Computed values

We ran PBEsol on the (11-20) facet of radium calcium arsenide RaCa2As2 in P-3m1 (film thickness 12.2 Å) and found that its electron affinity is 2.72 eV.
When the (100) facet of FrLiZnPo2 in I-4m2 (film thickness 6.8 Å) is calculated with PBEsol, the electron affinity is 3.15 eV.
When the (110) surface of Bi2SeO6 in Ccce (8.0 Å film) is calculated with LDA, the electron affinity is 4.42 eV.
When AlSb (zincblende, F-43m) is measured, the electron affinity is 3.65 eV. We ran optPBE-vdW on the (100) facet of aluminum antimonide AlSb in P42/mnm (film thickness 15.0 Å) and found that its electron affinity is 4.83 eV.
When the (11-20) facet of corundum-type In2S3 (film thickness 13.1 Å) is calculated with PBEsol, the electron affinity is 5.72 eV.
We ran HSE06 on the (11-20) facet of Ca4N2ClI in R-3m (film thickness 9.2 Å) and found that its electron affinity is 1.88 eV.
We ran HSE06 on the point defect Sn_{Sb} in a sheet of BiSbSeTe2 (1 of 7 replaced) (remark: doubtful) and found that its electron affinity is 4.84 eV.
We ran r2SCAN on the (010) surface of InSeO3F in P21/m (10.2 Å film) and found that its electron affinity is 4.01 eV.